{"formula": "ordered HfTe0.75Se1.25", "sg": "No. 160", "xc": "DFT-r2SCAN", "E_form [eV/atom]": -1.33}
{"formula": "GaSCl", "sg": "No. 198", "xc": "DFT-r2SCAN", "E_form [eV/atom]": -1.03}
{"formula": "SnIn4KTe6", "sg": "No. 164", "xc": "r2SCAN+rVV10", "E_form [eV/atom]": -0.50}
{"formula": "Y2SrH4O2", "sg": "No. 139", "xc": "DFT-r2SCAN", "E_form [eV/atom]": -1.83}
{"formula": "WMg3ON3", "sg": "No. 221", "xc": "DFT-r2SCAN", "E_form [eV/atom]": -1.39}
{"formula": "In10Cs3Sb7", "sg": "No. 9", "xc": "r2SCAN+rVV10", "E_form [eV/atom]": -0.36}
{"formula": "V5B2S2", "sg": "No. 64", "xc": "DFT-PBEsol", "E_form [eV/atom]": -0.86}
{"formula": "Ba2CaO3", "sg": "P-3m1", "xc": "DFT-r2SCAN", "E_form [eV/atom]": -2.82}
{"formula": "Zr2ScMgN4", "sg": "No. 119", "xc": "DFT-r2SCAN", "E_form [eV/atom]": -1.86}
{"formula": "HfMg4N4", "sg": "No. 63", "xc": "DFT-r2SCAN", "E_form [eV/atom]": -1.14}
{"formula": "GaLaN2", "sg": "No. 61", "xc": "DFT-r2SCAN", "E_form [eV/atom]": -1.00}
{"formula": "PdMg2O4", "sg": "No. 65", "xc": "r2SCAN+rVV10", "E_form [eV/atom]": -2.01}